Calculations on rhombohedral CHf₂N₄Zr₃ (R3̄m, rhombohedral) with DFT-r2SCAN yield a density of electronic states g(E) within roughly 0.4 eV on either side of the Fermi level of 0.292 states/eV per atom.
Calculations on a sheet of PtS₂Se₂Sn with DFT-PBEsol yield a lattice parameter a of 3.666 angstrom, a b of 6.327 angstrom, an average nearest-neighbor distance ⟨d_NN⟩ of 2.462 angstrom, a thickness between the outermost atoms of 3.103 angstrom and an average distance from Pt to its 6 nearest neighbors of 2.434 angstrom.
With rev-vdW-DF2, we obtain for Co3Cl5Br (Cm) a cell volume per atom of 20.7 Å³ per atom.
Calculations on a sheet of monoclinic O₄PSb (P2₁/m, monoclinic) (N = 2 layers) with DFT (LDA) yield an E_vac − E_CBM of 2.56 eV.